crystal; space group; system; theory; adsorption energy of CO predicted by a machine-learned interatomic potential on its own optimized structure, with no DFT optimization [eV]
Pt2Sn3; P6_3/mmc, no. 194; (0001) surface; learned potential, on a structure that it relaxed and DFT didn't; -0.12